{"compound": "Na3Sc3PaSe8", "space_group": "R-3m", "method": "HSE06", "theoretical least direct gap [eV]": 1.63}